Calculated properties

compound & symmetry & method & remark & result \\
\hline
Al$_5$GaSbAs$_5$ & #25 & hybrid DFT (HSE06) & - & formation enthalpy -0.54 eV atom⁻¹ \\
Hg2SnSTeSe & Cmcm & PET-OMat-S (machine-learned potential) & - & volume 26.4 Å³/atom \\
Y$_3$LaAs$_4$ & #65 & TM & doubtful: it includes the strain energy of another functional's geometry & formation enthalpy -1.61 eV atom⁻¹ \\
CuAg$_2$SiS$_2$Se$_2$ & #5 & DFT (r2SCAN) & - & formation enthalpy -0.34 eV atom⁻¹ \\